- amorphous Si3N4 surface terminated with 4.3 NH2 and 4.3 NH per nm², etch step (*N)SiF3 + HF(g) + H2O(g) → *NH + H2O(g) + SiF4(g) (HF breaking the last Si-N back bond, with H2O as the proton's relay; once the site has reacted with 2 HF; the site also has a dative bond to *NH2), reacting Si initially bonded to three F (1.61, 1.61, 1.63 Å) and two N (1.72, 2.15 Å), breaking the 1.72 Å bond, cell area 1.16 nm²: HSE06-D3(BJ)//r²SCAN+rVV10 with a ωB97M-V cluster correction (remark: not checked against measurements; one patch of a glass that a learned potential made; one site of one small amorphous model; the surface is metastable, as it has a lower form) ΔE_ads of the co-adsorbed reactant pair (negative if favorable) -1.04 eV
- silicon (100)-(2×1) whose dimers each hold one OH and one hydrogen, with all OH on the same side of the row, etch step (*Si)2(*SiH)Si(OH) + HF(g) + H2O(g) → (*Si)(*SiH)SiF(OH) + *SiH + H2O(g) (HF breaking the Si-Si back bond, with H2O as the proton's relay), simulation cell with a 1.18 nm² cross-section parallel to the surface: HSE06-D3(BJ)//r²SCAN+rVV10 (remark: not checked against measurements) pre-reaction coadsorption energy of both molecules, negative when bound -1.37 eV, net reaction energy including product desorption, relative to the separated reactants -0.75 eV, reaction energy from the separated reactants to the adsorbed products, before desorption -1.27 eV, product desorption energy 0.51 eV
- α-cristobalite SiO2(101) with 4.9 single silanols per nm², etch step (*NH)3SiF + HF(g) + H2O(g) → (*NH)2SiF2 + *NH2 + H2O(g) (HF breaking the Si-N back bond, with H2O as the proton's relay; NH in place of three of the site's O neighbours), 1.63 nm² cell: r²SCAN+rVV10 (remark: not checked against measurements) pre-reaction coadsorption energy of both molecules, negative when bound -1.33 eV, minimum ΔE_rxn over the sites sampled (separated reactants → separated products) -0.73 eV, reaction energy from the separated reactants to the adsorbed products, before desorption -1.18 eV
- Si0.5Ge0.5(100)-(2×1) with one H per dimer atom, etch step (*Si)2GeF2 + HF(g) + H2O(g) → (*Si)GeF3 + *SiH + H2O(g) (HF breaking the Ge-Si back bond, with H2O as the proton's relay; once the site has reacted with 1 HF), site with one Ge atom initially bonded to two F (1.74, 1.76 Å) and two Si (2.39, 2.39 Å), 1.22 nm² surface cell: HSE06-D3(BJ)//r²SCAN+rVV10 (remark: not checked against measurements; one random arrangement of the alloy) pre-reaction coadsorption energy of both molecules, negative when bound -0.88 eV, net reaction energy including product desorption, relative to the separated reactants 0.18 eV, minimum ΔE_rxn over the sites sampled (separated reactants → separated products) -0.13 eV, reaction energy from the separated reactants to the adsorbed products, before desorption -0.18 eV